Calculated properties

Within RPBE ΔSCF on r2SCAN+rVV10 geometries, a surface Ir atom (bonded to O and 9 Ir, and to Sn of the adsorbate; 1.1 Å below the adsorbate-free surface's top heavy atom) beside intact adsorbed SnCl4 on Ir(111), with a quarter layer of O in fcc hollows (2×2) (coverage 0.98 per nm²) (remark: its lab check passed, but had no case like this; at best metastable, as a reacted form is lower) is found to have an Ir 4f7/2 binding energy (referenced to the Fermi level, calibrated to one measured line) of 60.80 eV and an Ir 4f7/2 binding energy shift relative to the substrate peak of -0.01 eV.